First-principles data

* NiSn, (11-20) film, about 14 Å thick, with Sb for the outermost Sn: hybrid DFT (HSE06) work function Φ 4.8 eV
* Pd₂AuCu₂ in Cmcm, No. 63: EAM (force field) (remark: doubtful: it relaxed to a cell whose proportions differ from the given one's by over 8%) bulk elastic modulus 150 GPa
* Ta₅W₄Ru, (110)-oriented slab, roughly 9 Å in thickness, outermost Ru sites occupied by Ni: vdW-DF2 work function Φ 4.9 eV
* RhPd in P3̄m1, No. 164, (0001) face, thickness t = 8.9 Å: TM (remark: doubtful: it includes the strain energy of another functional's geometry) surface energy σ 1.7 J/m^2
* MgMo3S4 in P-1, Ca substituting for Mg, 1 in 4: DD-RSH-CAM theoretical widest band gap in the vicinity of the Fermi level 1.864 eV, theoretical energy separation between the highest filled and lowest empty states 1.864 eV
* Hg2SiTe4 in I-42m: PET-MAD-S 1.6 (machine-learned potential) minimum optical phonon frequency ω_min at the Γ point (imaginary modes negative) 29.72 cm-1
* BaAuAl₂Ge in I4mm, No. 107, neutral missing Ba atom (v(Ba)), 25-atom supercell: DFT (r2SCAN) average outward relaxation of the first-neighbor shell around the defect -0.030 Å, maximum displacement of a host atom from its unrelaxed position 0.076 Å
* YRhAuAg in Pmmm, No. 47, neutral missing Rh atom (v(Rh)), 32-atom cell, μ_i = μ_i(pure element): r2SCAN+SOC (remark: doubtful: it includes the strain energy of another functional's geometry) formation enthalpy 1.5 eV